{"compound": "gaseous GeF4(NCMe)", "system": "name: (acetonitrile)tetrafluorogermanium", "method": "G0W0@ωB97X-D3(BJ)//ωB97X-D3(BJ)", "remark": "not checked against measurements", "electron binding energy of occupied level 11, numbered downward from the highest with degenerate levels taken together [eV]": 20.1, "electron binding energy of occupied level 12, numbered downward from the highest with degenerate levels taken together [eV]": 26.3, "electron binding energy of occupied level 13, numbered downward from the highest with degenerate levels taken together [eV]": 30.2, "electron binding energy of occupied level 14, numbered downward from the highest with degenerate levels taken together [eV]": 36.3, "electron binding energy of occupied level 15, numbered downward from the highest with degenerate levels taken together [eV]": 37.2}